DFT results

CaMg3Cl8 in C2/m by r2SCAN+rVV10 → alloy formation enthalpy from the P-3m1 parent compounds MgCl2 and CaCl2 20.01 meV/atom